Computed values

| formula | space group | theory | result |
|---|---|---|---|
| Ta11Nb4B20 | Immm | DFT-r2SCAN | unscreened free-electron (Drude) plasma energy 5.89 eV; lowest principal unscreened plasma frequency 5.40 eV; lowest plasmon energy 23.35 eV; Q_LSP (−ε′/ε″) at 633 nm 0.11; solar absorptance α_s (opaque) 39 %; luminous transmittance T_lum for a 10 nm thin film 26 % |
| CaYRh4Sn2 | P-6m2 | DFT-r2SCAN | modulus of rigidity (G) 40.4 GPa; Young modulus 105 GPa; Poisson's ratio (μ) 0.30; density ρ 8.20 g/cm3; hydrostatic bulk modulus 80.4 GPa; elastic anisotropy (universal index) 0.43 |
| ScZn2Al2 | I4/mmm | DFT-r2SCAN | reflectance dip wavelength 440 nm; reflectivity at the dip 56 % |
| Mo4V | C2/m, #12 | DFT-r2SCAN | R(450 nm) 56 %; R(550 nm) 59 %; R(633 nm) 59 %; R(650 nm) 60 % |